Calculated properties

Compound  Space group  Method  ΔHf [eV/atom]
tetragonal NdTe2  P4/nmm  DFT (PBE)  -1.26
tetragonal VGdO4  I4_1/amd  BLYP  -3.18
topaz-OH (Al2SiO6H2)  Pnma  PBE+D3  -2.44
monoclinic InCdCsTe3  C2/c  PBE0  -0.81
tetragonal Pb2RbBr5  I4/mcm  PBE+D3  -1.17
hexagonal Bi2Ge3O9  P6_3/m  PBE0  -1.55
tetragonal Cu2SrO2  I4_1/amd  DFT (r2SCAN)  -1.51
orthorhombic ZnSiN2  Pna2_1  hybrid DFT (HSE06)  -0.88